Formula & Symmetry & Case & Functional & Result \\
\hline
CrAu3 & I4/mmm, #139 & neutral N in an interstitial position, cell size N_atoms = 32 & r²SCAN & average DOS within approximately ±0.4 eV of the Fermi level 0.329 states/eV per atom; spin polarization near E_F -12.49 %; net μ_spin per cell 2.17 μB; max. atomic spin moment m_s 3.874 μB \\
(010)-oriented Pb3SeTe2 surface & Pmmn, #59 & t_film = 6.4 Å & HSE & mean distance to the closest neighbouring atom 2.931 Å; vertical distance between the film's topmost and bottommost nuclei 3.432 Å; minimum nearest-neighbour distance 2.789 Å \\
Ni2Zn3Ge & Fd-3m, #227 & Fe-on-Ni substitution, 1/8 substitution & HSE & average DOS within approximately ±0.4 eV of the Fermi level 0.233 states/eV per atom; spin polarization near E_F -3.84 %; max. atomic spin moment m_s 2.799 μB \\
(100)-oriented YCuSTe surface & P2_1/c, #14 & t_film = 12.4 Å & HSE & calculated smallest valence-to-conduction band gap at the same k-point 1.162 eV \\